Q: What does transition-state theory on optB88-vdW//r²SCAN+rVV10 give for the reaction C5H9O* → C4H9* + CO* at a full inhibitor layer of pivalic acid (bound by tBuCOOH → C5H9O* + O* + ½ H2; 2.6 per nm²) on bare Mo(110) surface (1.54 nm² cell) (remark: r2SCAN+rVV10 missed its lab check on layers' densities and losses; the products may lie far above their lowest places; with estimated vibrations)?
A: The log10 of the backward rate constant (s⁻¹) at 250 °C is 11.9.

Task: estimate the HSE06-D3(BJ)//r²SCAN+rVV10 result for the reaction Mo(C6H6)* + H2 → MoH(C6H6·H)* on amorphous WO3 with 4.1 OH per nm² (a model of tungsten's native oxide), carrying the product of Mo(C6H6)2 → Mo(C6H6)* + C6H6 (1.46 nm² cell) (remark: not checked against measurements; its electronic state is in doubt; one patch of a glass that a learned potential made; the path runs on past a lower product; the precursor's own reaction is doubtful; the reference surface relaxed to a lower form; the surface rearranged as it relaxed).
Answer: ΔE_rxn (separated reactants → adsorbed products) 0.83 eV

Task: estimate the transition-state theory on HSE06-D3(BJ)//r²SCAN+rVV10 result for the reaction C8H11O3Si* + H* → C8H12O3Si at a full inhibitor layer of trimethoxy(phenyl)silane (bound by SiPh(OMe)3 + H* → SiC8H11O2* + CH4O; 2.5 per nm²) on a-HfO2 slab with 6.7 surface OH per nm² (1.19 nm² cell) (remark: r2SCAN+rVV10 missed its lab check on layers' densities and losses; an unconfirmed saddle; one patch of a glass that a learned potential made; the loss may only thin the layer; with estimated vibrations).
Answer: log10(r_net / s⁻¹) per site at 150 °C, competing reactions neglected -3.6, log10(r_net / s⁻¹) per site at 250 °C, competing reactions neglected 1.2, log10(r_net / s⁻¹) per site at 350 °C, competing reactions neglected 4.0 and log10(r_net / s⁻¹) per site at 450 °C, competing reactions neglected 5.3

Task: estimate the r²SCAN+rVV10 result for the reaction HfCl4 → HfCl3* + Cl* at a full inhibitor layer of butanethiol (bound by BuSH → C4H9S* + ½ H2; 6.1 per nm²), less one molecule per cell, on bare W(110) surface (1.48 nm² cell) (remark: not checked against measurements; the inhibitors move aside, over an unknown barrier; the reference layer relaxed to a lower form; the top may be a constrained point on the way into the layer; the top of the way in, as none of the reaction's own was located).
Answer: transition-state energy relative to the separated reactants 0.53 eV and ΔETS = ETS(with inhibitor) − ETS(without inhibitor), best site on each surface 3.55 eV

Q: What does transition-state theory on optB88-vdW//r²SCAN+rVV10 give for the reaction MoO2Cl2 → MoO2Cl* + Cl* at a full inhibitor layer of ethanol (bound by EtOH → C2H5O* + H*; 5.1 per nm²) on bare C54 TiSi2(001) surface (1.57 nm² cell, gas at 10 Pa) (remark: not checked against measurements; from a constrained structure, not a true saddle; the slab has a lower form; the top may be a constrained point on the way into the layer; with estimated vibrations)?
A: The Arrhenius parameter Ea for the rate constant from the adsorbed state at 400 °C is 0.41 eV, the log10 of the backward rate constant (s⁻¹) at 400 °C is 5.8 and the log10 of the site-normalised forward rate (s⁻¹) at 400 °C, reverse step neglected is 0.8.

Task: estimate the HSE06-D3(BJ)//r²SCAN+rVV10 result for tetrakis(dimethylamido)hafnium adsorbed on a full inhibitor layer of butylphosphonic acid (bound by BuPO3H2 + OH* → PC4H10O3* + H2O; 3.4 per nm²), less one molecule per cell, on amorphous MoO3 with 4.1 OH per nm² (a model of molybdenum's native oxide) (1.46 nm² cell) (remark: not checked against measurements; its electronic state is in doubt; may be too low, as electrons probably enter the slab's coarsely sampled conduction band; one patch of a glass that a learned potential made; the reference layer relaxed to a lower form).
Answer: adsorption energy for molecular (undissociated) adsorption, negative if favorable -1.60 eV

Q: What does transition-state theory on rev-vdW-DF2//r²SCAN+rVV10 give for the reaction Ru(dmbd)(CO)3 → RuC9H10O3* (in which the surface's O-H bond parts; Ru(dmbd)(CO)3 = tricarbonyl(2,3-dimethylbutadiene)ruthenium) on hydroxylated (0001) surface of hexagonal La2O3 with 10.0 OH groups per nm² (1.20 nm² cell, gas at 10 Pa) (remark: this method missed its lab check on sticking probabilities; the product can fall back, so it assumes a further step that takes 1 s; the slab has a lower form; the surface has many forms, and lower ones may exist)?
A: The log10(r_net / s⁻¹) per site at 150 °C, competing reactions neglected is -5.0, the log10(r_net / s⁻¹) per site at 250 °C, competing reactions neglected is -7.2, the log10(r_net / s⁻¹) per site at 350 °C, competing reactions neglected is -8.7 and the log10(r_net / s⁻¹) per site at 450 °C, competing reactions neglected is -9.8.

Task: estimate the optB88-vdW//r²SCAN+rVV10 result for H2O adsorbed on a full inhibitor layer of 2,2,6,6-tetramethyl-3,5-heptanedione (enol) (bound by Hthd → C11H19O2* + ½ H2; 1.9 per nm²) on bare Ru(0001) surface (1.57 nm² cell) (remark: r2SCAN+rVV10 missed its lab check on layers' densities and losses; the reference surface relaxed to a lower form).
Answer: adsorption energy for molecular (undissociated) adsorption, negative if favorable -1.23 eV